Computed values

- HfSiNO glass (atomic ratio Hf:Si:N:O = 18.2:18.2:18.2:45.5), nitrogen-site fluorine, mean over sites, Fermi level at the valence band's top, against F2 molecules and N2 molecules: hybrid DFT (HSE06) (remark: this method failed its lab check in oxides; a learned potential made the glass; the carrier often lies away from the defect) ΔH_f of the defect, charge state -1 2.89 eV